First-principles data

When a Zn atom (bonded to 4 O; 3.18 Å from the defect) at interstitial H (charge -1; as H on metal; nearest metals Ga at 1.5 Å, Ga at 2.5 Å, Ga at 2.6 Å, Zn at 3.2 Å and Ga at 3.4 Å) in low-density amorphous InGaZnO4 (5.53 g/cm³) is calculated with LAK on r2SCAN geometries (remark: such values missed their lab check; a learned potential made the glass; usually not the lowest form at this charge; includes a lasting rearrangement of the glass; the sign means little, as η is near 1), the C_Q(⁶⁷Zn) is -14.3 MHz.

When an Al atom (bonded to 3 F, and to O of the surface) of intact adsorbed AlF3 on α-cristobalite SiO2(101) with 4.9 single silanols per nm² (coverage 0.61 per nm²) is calculated with HSE06 ΔSCF on r2SCAN+rVV10 geometries (remark: its lab check passed, but had no case like this; its calibration, in a metal, may not carry over), the Al 2p3/2 XPS peak position on a binding-energy scale zeroed at the adsorbate-free surface's vacuum level and calibrated with one measured line is 81.21 eV.